DFT results

Q: What does r2SCAN with HSE06 band edges give for a Ga3Y gate on HfO2 (remark: a learned potential made the glass; doubtful)?
A: The hole barrier is 4.43 eV.